corundum (Al2O3), Zr on the Al site complexed with an interstitial H atom (Zr_Al–H_i), charge +1, spin 1/2, about C1 symmetry, nucleus: Zr with 1 H at 1.93 Å and 6 O at 1.99 to 2.14 Å, part of the defect, 1.93 Å from the atom with the most spin by HSE06 (remark: this charge is never the stable one; the isotropic part is numerically unsure by about 3 MHz; the isotropic part lacks core polarization) → ⁹¹Zr principal hyperfine coupling constant of smallest magnitude -35.6 MHz, zirconium-91 principal hyperfine coupling (intermediate in magnitude) -39.2 MHz, zirconium-91 principal hyperfine coupling (largest in magnitude) -98.5 MHz